Benchmark for tetragonal MnSiO3 garnet

### Density
| source | value | notes |
|---|---|---|
| r²SCAN+U | 4.31 g/cm³ | calculated |
| expt. | 4.32 g/cm³ | tetragonal garnet |